First-principles data

According to rev-vdW-DF2, the band of the symmetric C-H stretch of CH2 bonded to C and N (the lower in wavenumber of 2 such; one mode per cell) at the reacting site before the step (O)2Hf(NEtMe)2* + H2O → (O)2Hf(NEtMe)(OH)* + HNEtMe (earlier: Hf(NEtMe)4 binds at O-H and loses NEtMe as HNEtMe, then the grafted group loses NEtMe as HNEtMe to another O-H) on amorphous SiO2 with 4.1 OH per nm² (1.5 nm² cell) (remark: not checked against measurements; one small patch, and a learned potential made the glass) has an IR band intensity per simulation cell (electric field along the surface normal) of 37 km/mol.
At the r2SCAN+rVV10 level, the band of the symmetric Ge-H stretch of GeH3 bonded to Sn (one mode per cell) at the reacting site after the step Ge2H6(g) → GeH3* + GeH3* (at the two atoms of one dimer (bare Si and bare Sn)) on otherwise H-covered Si(001)-2×1 (2.4 nm² cell) (remark: not checked against measurements; the product may have lower forms) shows an IR band intensity per simulation cell (electric field along the surface normal) of 38 km/mol.
At the PBEsol level, the band of the rock of CH3 bonded to Al (the lower in wavenumber of 2 such; one mode per cell) at the reacting site after the step AlMe3 → AlMe2* + Me* on pristine Mo(110) slab (computational cell 1.1 nm² in area) (remark: not checked against measurements; the product may have lower forms) shows an IR band intensity per simulation cell (electric field along the surface normal) of 0.3 km/mol.
At the PBEsol level, the band of the antisymmetric Mo-Cl stretch of Cl bonded to Hf and Mo (mixed with the skeletal bend at Mo bonded to four Cl and two O; one mode per cell) at the reacting site after the step MoCl5 → MoCl4* + Cl* on bare monoclinic HfO2(-111) (1.3 nm² cell) (remark: not checked against measurements; the product may have lower forms; less sure, as it couples to atoms that were held) shows an IR band intensity per simulation cell (electric field along the surface normal) of 0.2 km/mol.
At the r2SCAN+rVV10 level, the band of the Ir-H stretch of IrH bonded to 9 Ir and Si (one mode per cell) at the reacting site before the step SiH3* → SiH2* + H* (earlier: SiH4 dissociates at its bond to H) on pristine Ir(111) slab (computational cell 1.0 nm² in area) (remark: not checked against measurements; one H had left the Si atom beforehand, which the equation doesn't show) shows an IR band intensity per simulation cell (electric field along the surface normal) of 1.6 km/mol.
At the rev-vdW-DF2 level, the band of the Mo-F stretch of F bonded to Mo and Rh (the higher in wavenumber of 2 such; one mode per cell) at the reacting site after the step MoF6 → MoF5* + F* on pristine Rh(111) slab (computational cell 1.0 nm² in area) (remark: not checked against measurements; the product may have lower forms) shows an IR band intensity per simulation cell (electric field along the surface normal) of 21 km/mol.
According to PBEsol, the band of the O-H stretch of weakly hydrogen-bonded OH bonded to Ge (one mode per cell) at the reacting site after the step O-H* + HfCl4 → O-HfCl3* + HCl on (2×1)-reconstructed Ge(100) surface with each dimer capped by one OH and one H and all OH on the same side of the row (computational cell 1.3 nm² in area) (remark: not checked against measurements; the product may have lower forms) has an IR band intensity per simulation cell (electric field along the surface normal) of 4.9 km/mol.
At the rev-vdW-DF2 level, the band of the rock of CH3 bonded to C (the 2nd highest in wavenumber of 3 such; one mode per cell) at the reacting site after the step O-AlMe(OiPr)* + H2O → O-Al(OH)(OiPr)* + CH4 (earlier: AlMe2(OiPr) monomer binds at O-H and loses Me as CH4) on OH-terminated amorphous InGaZnO₄ (6.9 OH nm⁻²) (computational cell 1.2 nm² in area) (remark: not checked against measurements; one small patch, and a learned potential made the glass; the product may have lower forms) shows an IR band intensity per simulation cell (electric field along the surface normal) of 18 km/mol.
According to PBEsol, the band of the bend of OH bonded to two Al (mixed with the rock of CH3 bonded to Si; the lower in wavenumber of 2 such; 3 modes per cell) at the reacting site before the step O-SiMe3* + ZnEt2 → O-ZnEt* + SiMe3Et (earlier: SiMe3(NMe2) binds at O-H and loses NMe2 as HNMe2) on hydroxylated α-Al2O3(0001), with 15.3 bridging OH per nm² (1.4 nm² cell) (remark: not checked against measurements) has an IR band intensity per simulation cell (electric field along the surface normal) of 23 km/mol.
According to r2SCAN+rVV10, the band of the antisymmetric deformation of CH3 bonded to N (12 modes per cell) at the reacting site after the step O-H* + Hf(NMe2)4 → O-Hf(NMe2)3* + HNMe2 on hydroxylated MgO(111) at a bridging-OH coverage of 13.1 per nm² (computational cell 0.9 nm² in area) (remark: not checked against measurements; the product may have lower forms) has an IR band intensity per simulation cell (electric field along the surface normal) of 12 km/mol.
At the PBEsol level, the band of the symmetric Ru-C stretch of CH2 bonded to three Ru (one mode per cell) at the reacting site after the step Me* → CH2* + H* (earlier: Me is adsorbed alone) on bare Ru(0001) (1.0 nm² cell) (remark: not checked against measurements; the product may have lower forms) shows an IR band intensity per simulation cell (electric field along the surface normal) of 0.0 km/mol.
According to rev-vdW-DF2, the band of the symmetric C-H stretch of CH2 bonded to C and Si (mixed with the symmetric C-H stretch of CH3 bonded to O; one mode per cell) at the reacting site after the step N-H* + Si(nPr)(OMe)3 → N-Si(nPr)(OMe)2* + MeOH on β-Si3N4(0001) with 6.0 NH2 and 6.0 NH per nm² (1.5 nm² cell) (remark: not checked against measurements; the product may have lower forms) has an IR band intensity per simulation cell (electric field along the surface normal) of 5.5 km/mol.